Simulation summary

With r2SCAN meta-GGA, we obtain for CaZn2Al [R-3m] (same cell size and shape as CaCu2Al) an average nearest-neighbour interatomic distance of 2.656 angstrom and an average distance from the Zn site to its 7 nearest neighbors of 2.691 angstrom.